DFT results

AuPd4Mg3 [Pmmm, #47]; DFT-r2SCAN; absorption of a small sphere in water (400 to 700 nm): 22 μm²/μm³; absorption of a small sphere in water (700 to 1350 nm): 5.0 μm²/μm³
V4AuC3 [P63/mmc]; DFT-r2SCAN; absorption of a small sphere in water (400 to 700 nm): 15 μm²/μm³; absorption of a small sphere in water (700 to 1350 nm): 2.7 μm²/μm³